Ir (iridium) in No. 166 by r2SCAN => E_f 0.06 eV atom⁻¹
RbEu2Cl6 in No. 162 by r2SCAN+rVV10 => E_f -2.58 eV atom⁻¹
K2LiCdF6 in No. 225 by r2SCAN => L* 29, a* -3, CIE 1976 b* coordinate -8, C* value in CIELAB color space 9
spinel hafnium(IV) nitride by r2SCAN => effective mass of electrons 0.33 m_0